Computed values

- V2Ni3Pt4 (C2/m): DFT (r2SCAN) states at Fermi level with spin-orbit coupling 0.84 per eV per atom, cohesive energy with spin-orbit coupling 5.25 eV/atom
- PdAsTe (P213): DFT (r2SCAN) states at Fermi level with spin-orbit coupling 0.51 per eV per atom
- Ag2PbAuCl8 (P2/m): r2SCAN+rVV10 states at Fermi level with spin-orbit coupling 0.31 per eV per atom
- ZrTa5Mo6 (Immm): DFT (r2SCAN) states at Fermi level with spin-orbit coupling 0.80 per eV per atom